Calculated properties

crystal  system  method  remark  electron energy at which the ionization cross section peaks [eV]
gaseous NO2  name: nitrogen dioxide  binary-encounter-Bethe (BEB) theory on G0W0 levels//ωB97X-D3(BJ)  not checked against measurements  104
gaseous TeI  name: tellurium monoiodide  binary-encounter-Bethe (BEB) theory on G0W0 levels//ωB97X-D3(BJ)  not checked against measurements  50
gaseous P(NH2)(NHtBu)2  name: aminobis(tert-butylamino)phosphine  binary-encounter-Bethe (BEB) theory on Hartree-Fock orbitals with an ωB97M-V threshold  not checked against measurements  76
gaseous Zn(OtBu)  name: (tert-butoxo)zinc  binary-encounter-Bethe (BEB) theory on G0W0 levels//ωB97X-D3(BJ)  not checked against measurements  80
gaseous (CH2SiCl2)2  name: 1,1,3,3-tetrachloro-1,3-disilacyclobutane  binary-encounter-Bethe (BEB) theory on G0W0 levels//ωB97X-D3(BJ)  not checked against measurements  68
gaseous EtPO3H2  name: ethylphosphonic acid  binary-encounter-Bethe (BEB) theory on G0W0 levels//ωB97X-D3(BJ)  not checked against measurements  84
gaseous SiMe(OEt)  name: ethoxo(methyl)silicon  binary-encounter-Bethe (BEB) theory on G0W0 levels//ωB97X-D3(BJ)  not checked against measurements  71
gaseous In(OMe)  name: methoxoindium  binary-encounter-Bethe (BEB) theory on G0W0 levels//ωB97X-D3(BJ)  not checked against measurements  78
gaseous SnEt3Cl  name: chlorotriethyltin  binary-encounter-Bethe (BEB) theory on G0W0 levels//ωB97X-D3(BJ)  not checked against measurements  68
gaseous Si(iBu)F2  name: difluoro(isobutyl)silicon  binary-encounter-Bethe (BEB) theory on G0W0 levels//ωB97X-D3(BJ)  not checked against measurements  82
gaseous SnMe2(NH2)  name: amidodimethyltin  binary-encounter-Bethe (BEB) theory on G0W0 levels//ωB97X-D3(BJ)  not checked against measurements  65
gaseous SiH3SiH  name: silylsilylene  binary-encounter-Bethe (BEB) theory on G0W0 levels//ωB97X-D3(BJ)  not checked against measurements  53
gaseous SiH3(nBu)  name: butylsilane  binary-encounter-Bethe (BEB) theory on G0W0 levels//ωB97X-D3(BJ)  not checked against measurements  69
gaseous GeH(OMe)2  name: hydridodimethoxogermanium  binary-encounter-Bethe (BEB) theory on G0W0 levels//ωB97X-D3(BJ)  not checked against measurements  77
gaseous As(NH2)(NHtBu)2  name: aminobis(tert-butylamino)arsine  binary-encounter-Bethe (BEB) theory on G0W0 levels//ωB97X-D3(BJ)  not checked against measurements  72
gaseous Si(OH)(OtBu)2  name: bis(tert-butoxo)(hydroxo)silicon  binary-encounter-Bethe (BEB) theory on G0W0 levels//ωB97X-D3(BJ)  not checked against measurements  77
gaseous SnFCl2  name: dichlorofluorotin  binary-encounter-Bethe (BEB) theory on G0W0 levels//ωB97X-D3(BJ)  not checked against measurements  73